Simulation summary

Crystal & Symmetry & System & Theory & Density of electronic states g(E) within roughly 0.2 eV on either side of the Fermi level [states/eV per atom] \\
\hline
ReNbSi (10-10) & P-62m, No. 189 & film 17.8 angstroms in thickness & r²SCAN & 0.506 \\
Y2Sc2Si3 & P-6m2 & (11-20) surface, 7.1 Å film & PBEsol & 0.886 \\